CaK<sub>2</sub>Se<sub>2</sub> in P-3m1
functional: r2SCAN meta-GGA
formation energy per atom: -1.55 eV/atom

Ir8Te5S7 in P1
functional: DFT (PBEsol)
reflectivity R(λ = 589 nm): 49.61 %
n(589 nm): 4.258
k at 589 nm: 2.481
n(193 nm): 1.807
k at 193 nm: 2.111

K<sub>2</sub>Sb<sub>2</sub>TeSe<sub>3</sub> in P1
functional: PET-OMat-S+D3(BJ) (machine-learned potential)
bulk modulus B<sub>0</sub>: 16 GPa

MgLaScO4 in Aem2
functional: DFT (PBEsol)
conduction-band effective mass: 1.09 m₀

IrC<sub>6</sub>N<sub>6</sub>H<sub>3</sub> in P-31m
functional: MGGAC
hole effective mass (harmonic mean over directions): 2.665 m₀

Zr<sub>5</sub>C<sub>4</sub> in R-3m
functional: MACE-MPA-0 (machine-learned potential)
remark: without LO-TO splitting
highest phonon wavenumber at q = 0 (without LO–TO splitting): 632 cm-1

C<sub>18</sub>H<sub>14</sub>O<sub>2</sub>Se<sub>2</sub> in P-1, -1.5% biaxial strain in the (001) plane
functional: rVV10
computed min. direct gap: 0.938 eV

Zn<sub>2</sub>HgSe<sub>2</sub>Te in Cm
functional: optB88-vdW
hole effective mass (harmonic mean over directions): 0.088 m₀